[transition-state theory on optB88-vdW//r2SCAN+rVV10] a-SiO₂ surface covered with fluorine at 4.1 atoms/nm², reaction RuO4 → RuO4* (with its Ru=O added across a bond of the surface's Si, which opens), at a gas pressure of 10 Pa, in a 1.45 nm² simulation cell (remark: r2SCAN+rVV10 missed its lab check on sticking probabilities; a higher saddle may lie on the way; an unconfirmed saddle; one patch of a glass that a learned potential made; the slab has a lower form; with estimated vibrations): Ea(from adsorbed state, 250 °C) in the Arrhenius rate law = 1.06 eV, common logarithm of the forward reaction rate coefficient (per second, from the adsorbed state) at 250 °C = 0.9, log10 of the forward turnover frequency in s⁻¹ at 250 °C, neglecting the reverse reaction = -5.3